First-principles data

With PBEsol on HSE06 geometries, we obtain for a Ru dopant on a Zr site in m-zirconium(IV) oxide (charge -1, spin 1/2, about C1 symmetry, nucleus: Zr with 7 O at 2.05 to 2.29 Å, 3.33 Å from the atom with the most spin) (remark: hardly checked against measurements for such a metal; the isotropic part lacks core polarization) a ⁹¹Zr anisotropic hyperfine coupling constant b (A∥ = a + 2b) of -0.92 MHz.